First-principles data

Task: estimate the DFT-HSE06 result for a-(SiO2)0.81(Al2O3)0.19 (remark: a learned potential made the glass).
Answer: calculated Eg including tail states 5.868 eV

Q: What does DFT-HSE06 give for a-Si0.49La0.46Y0.05O1.122N0.415 (remark: a learned potential made the glass)?
A: The calculated Eg including tail states is 4.281 eV.

Q: What does DFT-HSE06 give for amorphous Si42Y40La18 oxynitride with 22% N (remark: a learned potential made the glass)?
A: The calculated Eg including tail states is 4.357 eV.

Q: What does DFT-HSE06 give for amorphous Ta40Si35Al19Sr6 oxide (remark: a learned potential made the glass)?
A: The calculated Eg including tail states is 5.113 eV.

Task: estimate the DFT-HSE06 result for a-Si0.63Mg0.24La0.13O0.883N0.541 (remark: a learned potential made the glass).
Answer: calculated Eg including tail states 4.354 eV

Q: What does DFT-HSE06 give for amorphous Si57La43 oxynitride with 12% N (remark: a learned potential made the glass)?
A: The calculated Eg including tail states is 4.992 eV.

Q: What does DFT-HSE06 give for a-Si0.51La0.49O1.411N0.23 (remark: a learned potential made the glass)?
A: The calculated Eg including tail states is 4.679 eV.

Q: What does DFT-HSE06 give for a-Si0.94Y0.06O1.09N0.587 (remark: a learned potential made the glass)?
A: The calculated Eg including tail states is 4.557 eV.

Task: estimate the DFT-r2SCAN result for a-(SiO2)0.788(Y2O3)0.212 (remark: a learned potential made the glass).
Answer: calculated Eg including tail states 4.694 eV

Task: estimate the DFT-HSE06 result for a-Si0.65Y0.21Ta0.14O1.658N0.205 (remark: a learned potential made the glass).
Answer: calculated Eg including tail states 4.413 eV

Q: What does DFT-HSE06 give for a-(SiO2)0.701(Al2O3)0.299 (remark: a learned potential made the glass)?
A: The calculated Eg including tail states is 5.584 eV.

Q: What does DFT-r2SCAN give for a-(SiO2)0.658(Y2O3)0.195(Sc2O3)0.148 (remark: a learned potential made the glass)?
A: The calculated Eg including tail states is 4.689 eV.

Q: What does DFT-HSE06 give for amorphous Si54Sr37Y9 oxynitride with 39% N (remark: a learned potential made the glass)?
A: The calculated Eg including tail states is 3.862 eV.

Q: What does DFT-HSE06 give for a-Si0.92Al0.08O1.127N0.555 (remark: a learned potential made the glass)?
A: The calculated Eg including tail states is 4.423 eV.